Calculated properties

With HSE06 on r2SCAN geometries, we obtain for an In atom (neighbours O at 2.03, 2.04, 2.13, 2.34 and 2.54 Å; nearest metal Zn at 3.28 Å; 2.59 Å from the defect) at an O vacancy (charge +1; the missing O was bonded to 1 In, 1 Ga and 2 Zn; nearest metals Ga at 1.8 Å, Zn at 2.1 Å, Zn at 2.5 Å, In at 2.6 Å and Ga at 3.5 Å) in amorphous InGaZnO4 (cooled at 3 K/ps) (remark: not checked against measurements; a learned potential made the glass; it may ionize in a larger cell; this method's Ga and In couplings were 30 to 70% too small in two measured radicals; the isotropic part lacks core polarization; this form is never the stable one in HSE06) an isotropic ¹¹⁵In HFCC of 92.0 MHz, a principal ¹¹⁵In hyperfine coupling constant of least magnitude of 90.0 MHz, a ¹¹⁵In A-tensor principal value (middle by absolute value) of 91.0 MHz and an A_max(¹¹⁵In) (hyperfine principal value of largest magnitude) of 95.0 MHz.